LAK run on Nb-Cu-Al compound Nb₂CuAl in Pmmm finished: density of states N(E) averaged over approximately E_F ± 0.2 eV = 0.541 states/eV per atom
GGA-PBE run on niobium cobalt indium sulfide Nb₂CoInS₂ in Pm, +3% (001) biaxial strain finished: density of states N(E) averaged over approximately E_F ± 0.2 eV = 0.510 states/eV per atom, strain-induced change in total energy = 10.87 meV/atom, mean in-plane stress σ_∥ (positive = tensile) = 3.038 GPa
GGA-PBE run on tin telluride SnTe in R3̄m, using the GeTe cell parameters (remark: doubtful) finished: density of states N(E) averaged over approximately E_F ± 0.2 eV = 0.101 states/eV per atom
LDA run on tungsten hafnium oxide WHfO₄ in Cmmm finished: density of states N(E) averaged over approximately E_F ± 0.2 eV = 0.759 states/eV per atom
GGA-PBEsol run on SiAl₅ in C2/m, using the GaAl₅ cell parameters (remark: doubtful) finished: density of states N(E) averaged over approximately E_F ± 0.2 eV = 0.443 states/eV per atom
PBE+SOC run on cubic ZrN finished: density of states N(E) averaged over approximately E_F ± 0.2 eV = 0.331 states/eV per atom, mean Fermi speed = 10.19 10⁵ m/s
WC run on Pt-Sn compound PtSn in Pm3̄m finished: density of states N(E) averaged over approximately E_F ± 0.2 eV = 0.520 states/eV per atom, mean Fermi speed = 7.257 10⁵ m/s
GGA-PBE run on RuMoN2 in R-3m finished: density of states N(E) averaged over approximately E_F ± 0.2 eV = 0.727 states/eV per atom, mean Fermi speed = 4.518 10⁵ m/s, G_VRH = 76.29 GPa, Hill-averaged Young's modulus = 212.1 GPa, C11 = 452.9 GPa, C12 = 315.9 GPa
WC run on W₂SiGe in C2/m finished: density of states N(E) averaged over approximately E_F ± 0.2 eV = 0.676 states/eV per atom, mean Fermi speed = 6.524 10⁵ m/s
r²SCAN run on GeSiC in Imm2 finished: density of states N(E) averaged over approximately E_F ± 0.2 eV = 0.059 states/eV per atom
GGA-PBEsol run on CuGaOS in P3m1 finished: density of states N(E) averaged over approximately E_F ± 0.2 eV = 0.307 states/eV per atom
r²SCAN run on MnP-type NiSi in Pnma finished: density of states N(E) averaged over approximately E_F ± 0.2 eV = 0.270 states/eV per atom
GGA-PBEsol run on B₃AlN₂Sb₂ in P3m1 finished: density of states N(E) averaged over approximately E_F ± 0.2 eV = 0.204 states/eV per atom
rSCAN run on NiAs-type CrSb in P6₃/mmc finished: density of states N(E) averaged over approximately E_F ± 0.2 eV = 0.406 states/eV per atom, mean Fermi speed = 5.460 10⁵ m/s, spin polarisation of the electronic states near the Fermi level = 51.19 %, largest atomic spin magnetic moment = 3.148 μ_B [experimental value: ordered moment 2.7 μB (for Cr, 298 K, neutron diffraction)]
r²SCAN run on Fe2CoPd in P4/mmm, -4.5% biaxial strain in the (001) plane, other dimensions held finished: density of states N(E) averaged over approximately E_F ± 0.2 eV = 0.459 states/eV per atom, mean Fermi speed = 5.097 10⁵ m/s, spin polarisation of the electronic states near the Fermi level = -45.86 %, largest atomic spin magnetic moment = 3.044 μ_B
rev-vdW-DF2 run on HfZr3N4 in C2/m, +0.8% uniaxial strain along [010] finished: density of states N(E) averaged over approximately E_F ± 0.2 eV = 0.312 states/eV per atom
rSCAN run on hafnium silicide HfSi in Cmmm finished: density of states N(E) averaged over approximately E_F ± 0.2 eV = 0.437 states/eV per atom
GGA-PBE run on cobalt nickel silicide CoNiSi₂ in Pmn2₁ finished: density of states N(E) averaged over approximately E_F ± 0.2 eV = 0.324 states/eV per atom
rSCAN run on Si3CGe2 in P3m1 finished: density of states N(E) averaged over approximately E_F ± 0.2 eV = 0.099 states/eV per atom
RPBE run on MnSbO₃ in R3m, -3% biaxial strain parallel to (0001), zero out-of-plane strain (remark: doubtful) finished: density of states N(E) averaged over approximately E_F ± 0.2 eV = 0.128 states/eV per atom, spin polarisation of the electronic states near the Fermi level = 99.16 %
rev-vdW-DF2 run on VSnPtSe6 in P3m1, +2% biaxial strain in the (0001) plane, other dimensions held finished: density of states N(E) averaged over approximately E_F ± 0.2 eV = 0.420 states/eV per atom, spin polarisation of the electronic states near the Fermi level = 72.97 %, largest atomic spin magnetic moment = 1.503 μ_B, strain-induced change in total energy = 8.149 meV/atom, mean in-plane stress σ_∥ (positive = tensile) = 2.822 GPa
LDA run on B2 FeCo in Pm3̄m finished: density of states N(E) averaged over approximately E_F ± 0.2 eV = 0.818 states/eV per atom, mean Fermi speed = 3.503 10⁵ m/s, spin polarisation of the electronic states near the Fermi level = -59.52 %, largest atomic spin magnetic moment = 2.699 μ_B [experimental value: ordered moment 2.9 μB (for Fe, ordered alloy, neutron diffraction and magnetometer)]
r2SCAN+rVV10 run on Ti₂CN in R3̄m finished: density of states N(E) averaged over approximately E_F ± 0.2 eV = 0.317 states/eV per atom, mean Fermi speed = 6.277 10⁵ m/s
vdW-DF-cx run on manganese cobalt silicide Mn₃CoSi₄ in R3, under uniaxial strain of -3% in the [0001] direction finished: density of states N(E) averaged over approximately E_F ± 0.2 eV = 0.707 states/eV per atom, spin polarisation of the electronic states near the Fermi level = -3.58 %, largest atomic spin magnetic moment = 0.460 μ_B
LAK run on magnesium cobalt palladium carbide Mg₂Co₃Pd₃C₂ in P4̄m2 (remark: doubtful: a missing or small moment may come from starting with too little spin, or none) finished: density of states N(E) averaged over approximately E_F ± 0.2 eV = 0.538 states/eV per atom
r2SCAN+rVV10 run on tin tungsten sulfide SnWS₄ in P2/m (remark: doubtful) finished: density of states N(E) averaged over approximately E_F ± 0.2 eV = 0.243 states/eV per atom
r²SCAN run on AuCu3-type YSn3 in Pm-3m, -3.6% uniaxial strain along [111], other dimensions held (remark: doubtful) finished: density of states N(E) averaged over approximately E_F ± 0.2 eV = 0.451 states/eV per atom
GGA-PBEsol run on HfVN2 in R-3m, on the lattice of TiVN2 finished: density of states N(E) averaged over approximately E_F ± 0.2 eV = 0.388 states/eV per atom, mean Fermi speed = 5.613 10⁵ m/s
MS2 run on Ru₂GeSi in P2₁/m finished: density of states N(E) averaged over approximately E_F ± 0.2 eV = 0.665 states/eV per atom
LDA (VWN) run on half-Heusler LuPtBi in F-43m finished: density of states N(E) averaged over approximately E_F ± 0.2 eV = 0.089 states/eV per atom
r2SCAN+rVV10 run on P₂Pd in I4/mmm finished: density of states N(E) averaged over approximately E_F ± 0.2 eV = 0.538 states/eV per atom, mean Fermi speed = 5.761 10⁵ m/s
rSCAN run on Hf₃BC₂ in I4/mmm, at a pressure of 16 GPa finished: density of states N(E) averaged over approximately E_F ± 0.2 eV = 0.242 states/eV per atom